Calculated properties

compound & case & theory & remark & result \\
\hline
clean TiN(100) surface after addition of 1.4 Cl/nm² & recoil ejection of TiCl from the surface, COM kick to TiCl along the outward normal, 5 Ti-N bonds to slab, group's Ti at depth 2.35 Å from topmost atom, A_cell = 0.71 nm², T = 0 K & RPBE on r2SCAN geometries & not checked against measurements & unrelaxed binding energy of TiCl (cost of removal as a neutral unit, all atoms fixed) 7.53 eV \\
reconstructed bare m-HfO2 (001) doped with S on O sites (2.8 nm⁻²) & recoil ejection of HfS from the surface, HfS with its bridging ligands kicked collectively along the outward normal, 4 Hf–O + 1 Hf–S + 1 S–Hf bonds to the surface, Hf depth 1.16 Å below the top atom, cell area 1.06 nm², 0 K & RPBE on r2SCAN geometries & not checked against measurements & unrelaxed binding energy of HfS (cost of removal as a neutral unit, all atoms fixed) 16.83 eV \\
initially clean Al(100) with 3.1 F atoms added per nm² & recoil ejection of F from the surface, F recoil perpendicular to and away from the surface, outermost site, 1 F–Al surface bond, cell area 1.27 nm², 0 K & PBEsol on r2SCAN geometries & the same calculation in r2SCAN missed its lab check on differences between elements' cohesive energies & energy required to fully detach neutral F without re-optimisation of any atomic positions 7.24 eV \\
(-111) facet of monoclinic ZrO2, bare before replacement of O by 2 Br at 5.3 nm⁻² & recoil ejection of ZrBr2 from the surface, ZrBr2 pushed outward along the surface normal as a whole, 2 Zr-O and 2 Zr-Br bonds to the substrate, Zr 1.93 Å under the highest atom, 1.33 nm² surface cell, 0 K & r2SCAN meta-GGA & not checked against measurements & unrelaxed binding energy of ZrBr2 (cost of removal as a neutral unit, all atoms fixed) 10.91 eV \\
initially bare Mo(110), then modified (added S: 7.2 per nm²) & recoil ejection of S from the surface, kick along the outward normal to the S atom, which has 4 S-Mo bonds to the surface and lies 0.01 Å below the highest atom, 0.84 nm² cell at 0 K & r2SCAN+rVV10 on r2SCAN geometries & the same calculation in r2SCAN missed its lab check on differences between elements' cohesive energies & energy required to fully detach neutral S without re-optimisation of any atomic positions 6.14 eV \\
GaN(10-10), with one F on each top Ga and one H on each top N & recoil ejection of F from the surface, kick along the outward normal to the F atom, which has 1 F-Ga bond to the surface and is outermost, 0.99 nm² cell at 0 K & HSE06 on r2SCAN geometries & not checked against measurements & energy required to fully detach neutral F without re-optimisation of any atomic positions 5.62 eV \\
bare MgO(100) modified by 2:1 Cl-for-O replacement (5.7/nm²) & recoil ejection of MgCl from the surface, kick along the outward normal to the entire MgCl group with the ligands it shares with neighbours, 5 Mg–Cl and 1 Cl–Mg surface bonds, Mg 1.42 Å beneath the top atom, cell area 1.41 nm², 0 K & r2SCAN+rVV10 on r2SCAN geometries & not checked against measurements & unrelaxed binding energy of MgCl (cost of removal as a neutral unit, all atoms fixed) 7.79 eV \\
β-Si3N4(0001) with 6.0 NH2 and 6.0 NH per nm², then modified (NH2 replaced by Br: 0.7 per nm²) & recoil ejection of SiBr from the surface, kick along the outward normal to the group SiBr as a whole, which has 3 Si-N bonds to the surface and whose Si lies 2.30 Å below the highest atom, 1.50 nm² cell at 0 K & r2SCAN meta-GGA & not checked against measurements & unrelaxed binding energy of SiBr (cost of removal as a neutral unit, all atoms fixed) 12.69 eV \\
bixbyite-structure In2O3(111) carrying 3.4 bridging F per square nanometre after fluorination & recoil ejection of O from the surface, 1.78 nm² cell at 0 K, O with 3 O-In bonds to the surface lying 0.63 Å below the highest atom, kick at 50° from the outward normal and a random open azimuth & r2SCAN meta-GGA & not checked against measurements & energy required to fully detach neutral O without re-optimisation of any atomic positions 6.26 eV \\
reconstructed a-Al2O3 surface with OH, where Cl has displaced OH at 5.4 per square nanometre & recoil ejection of AlCl2 from the surface, COM kick to AlCl2 along the outward normal, 2 Al-O bonds to slab, group's Al at depth 1.77 Å from topmost atom, A_cell = 1.11 nm², T = 0 K & r2SCAN meta-GGA & not checked against measurements; a learned potential made the glass & unrelaxed binding energy of AlCl2 (cost of removal as a neutral unit, all atoms fixed) 8.02 eV \\
bare wurtzite ZnO(10-10) & recoil ejection of O from the surface, kick 25° from the outward normal at a random open azimuth to the O atom, which has 3 O-Zn bonds to the surface and is outermost, 1.34 nm² cell at 0 K & PBEsol on r2SCAN geometries & not checked against measurements & energy required to fully detach neutral O without re-optimisation of any atomic positions 6.48 eV \\
rearranged amorphous SiO2 with OH, then modified by adding 4.1 HF per nm² & recoil ejection of SiF2(OH) from the surface, COM kick to SiF2(OH) along the outward normal, 1 Si-O bond to slab, group's Si at depth 2.76 Å from topmost atom, A_cell = 1.45 nm², T = 0 K & HSE06 on r2SCAN geometries & not checked against measurements; a learned potential made the glass & unrelaxed binding energy of SiF2(OH) (cost of removal as a neutral unit, all atoms fixed) 7.06 eV \\